Task: estimate the DFT-PBEsol result for D022 Al₃V (-0.8% uniaxial strain parallel to [110]) (remark: doubtful).
Answer: density of electronic states g(E) within roughly 0.2 eV on either side of the Fermi level 0.202 states/eV per atom

Task: estimate the PET-OMAD-S (machine-learned potential) result for yttrium bismuth arsenide (Y₄Bi₃As) (space group Pm3̄m).
Answer: bulk modulus 63 GPa

Q: What does DFT-PBEsol give for Li3Sb (space group Fm-3m) (-1.6% biaxial strain in the (001) plane)?
A: The electron band mass is 0.37 mₑ.

Task: estimate the DFT-PBEsol result for titanium tantalum niobium carbide (TiTaNb₂C₄) (space group P4/mmm) (remark: without LO-TO splitting).
Answer: highest-frequency Γ mode without LO–TO splitting 618 cm^-1